We ran r2SCAN+rVV10 on Ru5/Cu(100) (lowest form found, unreacted with the surface) (remark: this method missed its lab check) and found that its Eb = [n E_adatom/slab − E_cluster/slab − (n − 1) E_slab]/n is 1.18 eV, its E_detach (one atom to an isolated adatom) is 0.91 eV, its formation energy per metal atom (reference: bulk metal) is 1.64 eV, its cohesive energy per atom of the adsorbed cluster, including its bonding to the surface, vs. free atoms (positive = bound) is 5.03 eV and its E_frag (3 + 2 atoms, fragments adsorbed) is 2.06 eV.